{"formula": "the reaction Ru(PhEt)(chd)* + O* → Ru(cyclo[CH2CHCHCHCHCH])(PhEt)* + OH* on Ru(0001) precovered with 7.5 O per nm²", "case": "1.59 nm² cell, PhEt: ethylbenzene, chd: 1,3-cyclohexadiene", "xc": "harmonic transition-state theory on RPBE//rev-vdW-DF2", "remark": "may be too fast, as any rise to the separated fragments isn't counted", "log10 of the forward rate coefficient in s⁻¹ per surface site at 200 °C, for unit coverages of the reactants": 8.6, "log10 of the forward rate coefficient in s⁻¹ per surface site at 300 °C, for unit coverages of the reactants": 9.4, "log10 of the forward rate coefficient in s⁻¹ per surface site at 400 °C, for unit coverages of the reactants": 10.0}
{"formula": "the reaction Mo(PhEt)2* → Mo(PhEt)* + PhEt* on Mo(110)", "case": "PhEt: ethylbenzene", "xc": "harmonic transition-state theory on rev-vdW-DF2", "remark": "this method missed its lab check on barriers; the path may rise further; only an estimate, as no saddle converged", "log₁₀ of the forward rate constant k_f (s⁻¹) at 200 °C": 1.6, "log₁₀ of the forward rate constant k_f (s⁻¹) at 300 °C": 3.4, "log₁₀ of the forward rate constant k_f (s⁻¹) at 400 °C": 4.7, "log10 of the reverse reaction rate per site in s⁻¹ at unit coverages and 300 °C": -26.6, "log10 of the reactive sticking probability at 300 °C": 0.0}